First-principles data

## amorphous Al2O3 with 7.2 F per nm², C atom (bonded to 2 O) of intact adsorbed CO2, coverage 0.90 per nm²
HSE06 ΔSCF on r2SCAN+rVV10 geometries results
remark: not checked against measurements; one small patch, and a learned potential made the glass; the surface is metastable, as it has a lower form; less sure, as electrons probably drifted into a level that the hole pulls down
shift in C 1s core ionisation energy relative to carbon attached to 2 O in CO2 gas: 0.88 eV

## SiO2 (amorphous, 4.1 surface OH per nm²), C atom (in C2H8NOSi; bonded to 3 H and N; one of 2 alike) of the adsorbed product of the step O-SiH(NMe2)2* + H2O → O-SiH(NMe2)(OH)* + HNMe2 (earlier: SiH(NMe2)3 binds at O-H and loses NMe2 as HNMe2), coverage 0.69 × 10¹⁴ cm⁻²
PBEsol ΔSCF on r2SCAN+rVV10 geometries results
remark: not checked against measurements; one small patch, and a learned potential made the glass; the surface is metastable, as it has a lower form; the product may have lower forms
C 1s binding energy shift with respect to C bound to 3 H and one N in gaseous tris(dimethylamino)silane: 0.14 eV

## NH2/NH-terminated β-Si3N4(0001) with 6.0 NH2 nm⁻² and 6.0 NH nm⁻², C atom (in C5H4F3O2, which has no bond to the surface; bonded to 3 H and C) of reacted trifluoroacetylacetone (enol) (split into C5H4F3O2 (with no bond to the surface) and H (on N)), coverage 0.67 × 10¹⁴ cm⁻²
r2SCAN ΔSCF on r2SCAN+rVV10 geometries results
remark: not checked against measurements; other products may be lower
core-level C 1s binding-energy shift (relative to C bonded to 3 H and C in gaseous Htfac): -2.62 eV
initial-state part of the C 1s shift (relative to C bonded to 3 H and C in gaseous Htfac): -1.70 eV
final-state (screening) part of the C 1s shift (relative to C bonded to 3 H and C in gaseous Htfac): -0.92 eV

## C in Fd-3m, no. 227, nearest-neighbor Al_{C}–Sn_{C} pair, charge +1, atom: C with 3 C at 1.50 to 1.61 Å, 1 Al at 1.80 Å and 1 Sn at 2.37 Å, 1.8 Å from the defect
PBEsol ΔSCF on r2SCAN geometries results
remark: such values missed their lab check; one k-point can split like atoms by about 0.3 eV
EB(C 1s) − EB(C 1s, perfect crystal): -0.31 eV

## hydroxyl-terminated hexagonal La2O3(0001) with a surface OH density of 10.0 nm⁻², C atom (in C6H6N; bonded to H and 2 C; one of 5 alike) of the adsorbed product of the step OH* + aniline → NHPh* + H2O, coverage 0.83 × 10¹⁴ cm⁻²
r2SCAN ΔSCF on r2SCAN+rVV10 geometries results
remark: not checked against measurements; one of several forms of this termination; the surface is metastable, as it has a lower form; the product may have lower forms; a little less sure, as it converged slowly
core-level C 1s binding-energy shift (relative to C bonded to H and 2 C in gaseous aniline, C-C 1.39 to 1.40 Å): -1.93 eV
final-state (screening) part of the C 1s shift (relative to C bonded to H and 2 C in gaseous aniline, C-C 1.39 to 1.40 Å): -1.32 eV

## fluorinated monoclinic HfO2(-111), with 18.3 F per nm², C atom (bonded to 3 H and N; C-N 1.49 Å) of intact adsorbed Ta(NMe2)5, coverage 0.76 per nm²
r2SCAN ΔSCF on r2SCAN+rVV10 geometries results
remark: not checked against measurements; the surface is metastable, as it has a lower form; a bond of the surface opens
C 1s core-level shift vs. C bonded to 3 H and N in gas-phase Ta(NMe2)5: 1.43 eV
initial-state part of the C 1s shift (relative to C bonded to 3 H and N in gaseous Ta(NMe2)5): 2.37 eV
final-state (screening) part of the C 1s shift (relative to C bonded to 3 H and N in gaseous Ta(NMe2)5): -0.94 eV

## Ru(0001)-(2×2) with 0.25 ML of O in hcp sites, C atom (bonded to 3 H and Si; C-Si 1.86 Å; one of 2 alike) of intact adsorbed SiMe3(NMe2), coverage 0.99 × 10¹⁴ cm⁻²
RPBE ΔSCF on r2SCAN+rVV10 geometries results
remark: not checked against measurements; the hole is probably overscreened in this small cell
core-level C 1s binding-energy shift (relative to C bonded to 3 H and Si in gaseous SiMe3(NMe2), after adding the adsorbate-free surface's work function): -0.20 eV

## 4H-SiC, Ir_{Si}, 4H polytype, charge +1, on the Si site with 4 C at 1.88 to 1.89 Å, atom: C with 3 Si at 1.90 Å and 1 Ir at 1.98 Å, 2.0 Å from the defect
PBEsol ΔSCF on r2SCAN geometries results
remark: such values missed their lab check
C 1s core-level shift relative to the same site in the perfect crystal: 0.94 eV
C 1s BE shift referenced to the mean over C sites in the pristine host: 0.91 eV

## clean Mo(110) surface, C atom (bonded to 3 H and N) of intact adsorbed MeNH2, coverage 0.89 × 10¹⁴ cm⁻²
RPBE ΔSCF on r2SCAN+rVV10 geometries results
remark: not checked against measurements
core-level C 1s binding-energy shift (relative to C bonded to 3 H and N in gaseous MeNH2, after adding the adsorbate-free surface's work function): -1.18 eV

## bare Si(111), with adatoms and rest atoms (2×2), C atom (in C2H5S; bonded to 3 H and C) of reacted EtSH (split into C2H5S (on Si) and H (on Si)), coverage 0.65 per nm²
PBEsol ΔSCF on r2SCAN+rVV10 geometries results
remark: not checked against measurements; the real surface's full reconstruction is left out; other products may be lower
C 1s core-level shift (CLS) with respect to carbon bonded to 3 H and one C in the free ethanethiol molecule: -1.47 eV

## bare W(110), C atom (bonded to 2 H, N and C) of intact adsorbed BuNH2, coverage 0.88 per nm²
PBEsol ΔSCF on r2SCAN+rVV10 geometries results
remark: not checked against measurements
core-level C 1s binding-energy shift (relative to C bonded to 2 H, N and C in gaseous BuNH2, after adding the adsorbate-free surface's work function): -0.47 eV

## hydroxylated wurtzite ZnO(0001), with 5.6 bridging OH per nm², C atom (in C5H15N2Sn; bonded to 3 H and N; one of 4 alike) of the adsorbed product of the step O-H* + SnMe(NMe2)3 → O-SnMe(NMe2)2* + HNMe2, coverage 0.92 per nm²
PBEsol ΔSCF on r2SCAN+rVV10 geometries results
remark: not checked against measurements; the slab has an unscreened polarization field; the product may have lower forms
core-level C 1s binding-energy shift (relative to C bonded to 3 H and N in gaseous SnMe(NMe2)3): -1.97 eV

## H–Ge(100)(2×1) with one Ge–H bond per dimer atom, C atom (in C6H18N3Ti; bonded to 3 H and N; one of 6 alike) of the adsorbed product of the step Ge-H* + Ti(NMe2)4 → Ge-Ti(NMe2)3* + HNMe2, coverage 0.78 × 10¹⁴ cm⁻²
PBEsol ΔSCF on r2SCAN+rVV10 geometries results
remark: not checked against measurements; the product may have lower forms
C 1s core-level shift referenced to C with 3 H neighbours and one N neighbour in Ti(NMe2)4 vapour, averaged over 8 such atoms: 0.03 eV

## clean cubic TaN(100) in a distorted geometry, C atom (bonded to H and 2 C; C-C 1.40 to 1.46 Å) of intact adsorbed Pt(MeCp)Me3, coverage 0.65 × 10¹⁴ cm⁻²
RPBE ΔSCF on r2SCAN+rVV10 geometries results
remark: not checked against measurements; the thin slab distorts; the surface is metastable, as it has a lower form; partly dissociated, with a bond stretched by over 18%; the slab is probably too thin, so it may be 0.4 eV off
core-level C 1s binding-energy shift (relative to C bonded to H, 2 C and Pt in gaseous Pt(MeCp)Me3, 1.41, 1.43 and 2.33 Å from its heavy neighbours, after adding the adsorbate-free surface's work function): -2.41 eV

## bare bixbyite In2O3(111), C atom (bonded to 3 H and O) of intact adsorbed MeOH, coverage 0.56 per nm²
PBEsol ΔSCF on r2SCAN+rVV10 geometries results
remark: not checked against measurements
C 1s CLS (reference: C bonded to 3 H and O in gas-phase MeOH): -0.61 eV

## Ir(111), with a quarter layer of O in fcc hollows (2×2), C atom (bonded to 3 H and N; one of 2 alike) of intact adsorbed SiH3(NMe2), coverage 0.98 per nm²
PBEsol ΔSCF on r2SCAN+rVV10 geometries results
remark: not checked against measurements; at best metastable, as a reacted form is lower
core-level C 1s binding-energy shift (relative to C bonded to 3 H and N in gaseous SiH3(NMe2), after adding the adsorbate-free surface's work function): -0.76 eV